crystal	symmetry	theory	cell volume per atom [Å³ per atom]
Ni4La2P3	I-4m2, No. 119	r²SCAN	16.3
Ga2Rh3Cr	P-3m1, No. 164	r²SCAN	13.6